Within PBEsol, Ta$_2$Nb$_2$AsN$_3$ (Pmm2, No. 25) (remark: without LO-TO splitting) is found to have a highest Γ-point phonon frequency of 544 cm-1.